A vacancy of O next to a vacancy of Si in alpha-quartz SiO2 in P3221 (net spin 1 μB at charge +1 and 0 μB at charge 0) was studied in r²SCAN (remark: one charge is never the lowest (negative U)), where its offset ΔQ of the potential energy curve minima for charge states +1 and 0 equals 3.09 amu^½ Å and its peak atomic displacement for the +1/0 charge-state pair equals 0.28 Å. Within ωB97M(2)//PBE0-D3(BJ), the gas-phase reaction TaFCl4 → TaFCl3 + Cl is found to have a bond dissociation enthalpy, ΔH_298 of 373.8 kJ mol⁻¹. Within r²SCAN+rVV10, an N atom (in C6H18HfN3; bonded to 2 C and Hf) of the adsorbed product of the step O-H* + Hf(NMe2)4 → O-Hf(NMe2)3* + HNMe2 on hydroxylated wurtzite ZnO(0001), with 5.6 bridging OH per nm² (coverage 0.92 per nm²) (remark: the slab has an unscreened polarization field; the product may have lower forms) is found to have a d(N–C) of 1.45 Å, a d(N–Hf) of 2.04 Å and a z coordinate relative to the highest non-hydrogen atom of the slab without adsorbate of 3.4 Å. the 16-formula-unit cell of α-PbO2-phase TiO2 containing 1 Ca and 2 Ta in place of Ti atoms (energetically preferred among sampled configurations, mechanically free, C2 structure) was studied in r²SCAN+rVV10 (remark: not checked against measurements; the α-PbO2-type cell's phonons weren't tested), where its lattice constant along the shortest axis equals 4.601 Å, its second-longest lattice constant equals 4.955 Å, its longest cell parameter equals 5.545 Å, its cell volume per formula unit equals 31.60 Å3 and its maximum atomic displacement from ideal positions equals 0.34 Å. Within r²SCAN+rVV10+SOC, substitutional W on the Zr site in freestanding 1T-ZrSe2 monolayer (remark: such values missed their lab check) is found to have a (0/1-) thermodynamic transition level above the valence band edge of 0.38 eV, a (0/1-) thermodynamic transition level below the conduction band edge of 0.31 eV and a (0/-1) transition level referenced to vacuum of -5.46 eV. Within CCSD(T)//ωB97X-D3(BJ), the gas-phase ion-pair formation e⁻ + Zr(NEt2) → Zr⁻ + NEt2⁺ (rearranged) + e⁻ (remark: not checked against measurements; a ground state's spin is unsure; an atom's spin-orbit lowering may be too small) is found to have a thermochemical threshold Eth(0 K) of 8.41 eV. Within r²SCAN, Nb_Al at the (112) APB in RuAl in Pm-3m (displacement vector 1/2[11-1], after lateral displacement from the ideal structure) is found to have a niobium Bader net charge at the nearest site to the fault plane of 1.00 e, a shortest interatomic distance from Nb at the site adjacent to the fault plane (closest site) of 2.544 Å, a QTAIM charge of Nb at a site remote from the fault of 1.37 e, a shortest bond length of Nb in the bulk-like region away from the fault of 2.615 Å and a relaxation volume at a bulk-like site far from the fault plane of 5.4 Å3. Within r²SCAN, nitrogen-site carbon (C(N)) in beta-Si3N4 in P63/m (3-fold Si-coordinated N site, mean distance 1.73 Å, total magnetic moment 0 μB for q = +1 and 1 μB for q = 0) (remark: a lower electronic state was found; such values missed their lab check) is found to have a Franck–Condon relaxation energy in charge state +1 after a vertical transition from charge state 0 of 0.77 eV and a Franck–Condon relaxation energy in charge state 0 after a vertical transition from charge state +1 of 3.37 eV.